Ga dangling bond (backed by two As and one O) with added O near the interface of Al2O3 on cation-terminated In0.5Ga0.5As(001), 0.4 Å from interface 1 into the In0.5Ga0.5As, whose upper (001) face is cation-terminated and abuts Al2O3; HSE (remark: one site in one model; the passivant also bonds to other atoms; this method missed its lab check); Fermi contact coupling of 75As at the atom carrying the most spin, charge state 0: 46.1 MHz